First-principles data

Sc8Zr4Ti8N19 (scandium zirconium titanium nitride) (R-3m); r2SCAN meta-GGA; shear modulus G: 166 GPa; Young's modulus: 405 GPa
HoHI2 (P63/mmc); r²SCAN+rVV10; shear modulus G: 17 GPa; Young's modulus: 42 GPa
Ga2AlN3 (Imm2); r2SCAN meta-GGA; shear modulus G: 119 GPa; Young's modulus: 297 GPa
TiVO4 (Pca21); r2SCAN meta-GGA; shear modulus G: 94 GPa; Young's modulus: 239 GPa